Calculated properties

rVV10 run on VS2 (space group R-3m) (remark: not the ground state; doubtful) finished: density of states within about 0.2 eV of the Fermi level = 0.798 states/eV per atom, mean Fermi velocity = 2.767 10⁵ m/s
DFT (LDA) run on NiIn (space group #191), on the lattice of CuIn finished: density of states within about 0.2 eV of the Fermi level = 0.566 states/eV per atom, largest spin moment on one atom = 0.000 μB
DFT (LDA) run on Ba₂Au₃ (space group #166) finished: density of states within about 0.2 eV of the Fermi level = 0.469 states/eV per atom
r²SCAN+D3(BJ) run on ZrPtSe₃Te (space group #156) finished: density of states within about 0.2 eV of the Fermi level = 0.142 states/eV per atom
HSE12s run on SrCuSn₂Si (space group #107), on the lattice of SrPtSn2Si finished: density of states within about 0.2 eV of the Fermi level = 0.213 states/eV per atom
WC run on VRu₂Zn (space group #123), at 4 GPa finished: density of states within about 0.2 eV of the Fermi level = 0.680 states/eV per atom, mean Fermi velocity = 3.523 10⁵ m/s
DFT-HSE06 run on Co₃Ge (space group #139) finished: density of states within about 0.2 eV of the Fermi level = 0.226 states/eV per atom, spin polarisation near the Fermi level = 16.11 %, largest spin moment on one atom = 1.794 μB
DFT-PBEsol run on Mo6RhAg (space group Pm-3) finished: density of states within about 0.2 eV of the Fermi level = 1.120 states/eV per atom, shear modulus (Hill average) = 61.90 GPa, Young's modulus (Hill average) = 172.2 GPa, elastic constant C11 = 470.0 GPa, elastic constant C12 = 158.8 GPa, elastic constant C44 = 29.62 GPa
vdW-DF3-opt1 run on vanadium diboride (space group #166) finished: density of states within about 0.2 eV of the Fermi level = 0.197 states/eV per atom
WC run on Zn₃Ag (space group #187) (remark: doubtful) finished: density of states within about 0.2 eV of the Fermi level = 0.207 states/eV per atom, mean Fermi velocity = 12.05 10⁵ m/s
optPBE-vdW run on Sc₄GeSe₂Te (space group #10) finished: density of states within about 0.2 eV of the Fermi level = 0.459 states/eV per atom
TASK run on V₂Ga₃ (space group #12), on the lattice of V2Al3 finished: density of states within about 0.2 eV of the Fermi level = 0.331 states/eV per atom